DFT results

| Crystal | Space group | Method | Calculated E_g [eV] |
|---|---|---|---|
| phosphorus tribromide (PBr3) | P63, #173 | PBE0 | 4.74 |